the reaction RuOF4* → RuF4* + O* on Ru(0001) precovered with 11.8 F per nm², 1.02 nm² cell; RPBE//rev-vdW-DF2; energy of the activated complex relative to the reactant in the gas phase 3.61 eV
(CH$_{3}$)$_{3}$CNH$_{2}$* → CH$_{3}$C(CH$_{2}$)(CH$_{3}$)NH$_{2}$* + H* on Mo(110) precovered with 1.8 CH$_{2}$CHCHCH$_{2}$/nm², in-plane cell area 1.12 nm²; RPBE//rev-vdW-DF2 (remark: the layer has a lower arrangement that the search missed; any barrier to entering the layer is left out); energy of the activated complex relative to the reactant in the gas phase 0.93 eV
the reaction Rh(CH2CHCH2)(CO)2* → Rh(CH2CHCH2)(CO)* + CO* on Rh(111) precovered with 7.9 O per nm², 1.01 nm² cell; r2SCAN+rVV10//rev-vdW-DF2 (remark: the same calculation in rev-vdW-DF2 missed its lab check on clean surfaces' barriers; the saddle has no imaginary mode on a rigid slab; the layer rearranges into a higher form than its reference, and a lower one may exist; the search may have missed a lower arrangement of the layer; the slab's lower magnetic state isn't used); energy of the activated complex relative to the reactant in the gas phase -2.06 eV; transition-state destabilisation relative to the clean surface, both energies referenced to the gas (positive = less stable) 1.48 eV